Computed values

At the PET-OMat-S (machine-learned potential) level, Ge$_3$S$_2$Se in #10 shows a volume of 21 Å³/atom.